Simulation summary

Formula, Symmetry, Case, Functional, Result
SrH2, Fm-3m, temperature: 300, "Boltzmann equation in PET-MAD, on a structure that the potential relaxed and DFT didn't", "average lattice thermal conductivity at 300 K from the Boltzmann transport equation with a machine-learned potential 32.78 W/m-K; largest principal value of the lattice thermal conductivity tensor at 300 K (machine learning interatomic potential, phonon BTE) 32.78 W/m-K; smallest principal value of the MLIP-based BTE lattice thermal conductivity tensor at 300 K 32.78 W/m-K; max/min LTC anisotropy at 300 K (MLIP-BTE) 1.00; mean lattice contribution to the thermal conductivity at 300 K with all elements monoisotopic (Boltzmann equation, machine-learnt potential) 33.57 W/m-K; average phonon broadening relative to mode frequency at 300 K from the BTE with a machine-learning force field 1.8 %"
Na3Cu3P2, R-3m, -, DFT-PBEsol, net magnetic moment μ 0.00 μB per atom